Cd2Pb2SSe2Te in Amm2 by PBEsol+D3 → hole effective mass mh* harmonically averaged over directions 0.572 mₑ
Na3AuC4N4 in R3c by evGW@r2SCAN → computed lowest direct bandgap 7.901 eV
β-rubidium silanide by PBEsol → Debye temperature derived from elastic moduli 237.6 K
Ga4NSbPAs in I-4 by r2SCAN → density 5.418 g/cc, mean NN distance 2.190 Å, length of lattice vector a 5.460 Å, c 10.70 Å, average bond length from P to its 4 closest atoms 2.359 Å, average bond length from Sb to its 4 closest atoms 2.566 Å
AgPb2Br5 in C2/c, under 0.5 GPa by PBEsol (remark: without LO-TO splitting) → top zone-centre optical mode 140 cm^-1
GdPt5Al2 in I4/mmm by r2SCAN → enthalpy of formation -1.11 eV per atom
rock-salt bismuth monoselenide by r2SCAN → computed energy gap 0.00 eV
CuAlSi2O6 in R32 by HSE06 → me* 0.36 mₑ
PbSe in I4/mmm, at 2 GPa by optB88-vdW → computed lowest direct bandgap 0.886 eV; vs expt.: PbSe (rocksalt, Fm-3m) at ambient pressure: smallest direct gap 0.29 eV (300 K)
Ru3Rh2Al5 in P2/m, on the lattice of Ru3Ni2Al5 by PBEsol → λe-ph 0.253, mean free path of electrons at room temperature 12.64 nm
InGa2P2As in I-4m2 by PBEsol on HSE06 bands + spin-orbit coupling → 300 K electron mobility averaged over x, y and z 3492 cm² V⁻¹ s⁻¹, basal-plane electron mobility at room temperature 3616 cm² V⁻¹ s⁻¹, μe along c at room temperature 3244 cm² V⁻¹ s⁻¹, average electron mobility in the strained plane at room temperature 3616 cm² V⁻¹ s⁻¹, electron mobility perpendicular to the strained plane at room temperature 3244 cm² V⁻¹ s⁻¹, orientation-averaged mobility of holes at room temperature 328.7 cm² V⁻¹ s⁻¹
SrAuZn2Si in Fmm2 by HSE12+SOC → average volume per atom 20.2 Å3/atom